First-principles data

When a Cl atom (bonded to In; one of 3 alike) of intact adsorbed InCl3 on α-quartz SiO2(0001) with 9.7 geminal silanols per nm² (coverage 0.70 per nm²) is calculated with r²SCAN+rVV10, the r(Cl-In) is 2.34 Å and the z − z(top heavy atom of the adsorbate-free surface) is 2.1 Å.
When N on O's site next to Zr on Hf's site in HfO2 (Pca21) (charge +3, at a 3-fold site of O, C1 symmetry, local vibrational mode: the 2nd highest of 2, mainly a stretch of O-N) is calculated with r²SCAN (remark: its lab check passed, but had no case like this; may lie within the host's longitudinal optical band), the harmonic vibrational frequency is 817 cm⁻¹, the ν̃_harm (¹⁴N → ¹⁵N at the defect's N) is 801 cm⁻¹ and the harmonic frequency ω with an O atom 1.46 Å away from the defect's N labeled as ¹⁸O instead of ¹⁶O is 805 cm⁻¹.